We ran HSE06 with spin–orbit coupling on electrons in ZnS (P3m1) and found that its thermoelectric power at 600 K and a carrier density of 1e+18 cm⁻³ is -376 μV K⁻¹, its thermoelectric power at 600 K and a carrier density of 1e+19 cm⁻³ is -188 μV K⁻¹ and its thermoelectric power at 600 K and a carrier density of 1e+20 cm⁻³ is -62 μV K⁻¹.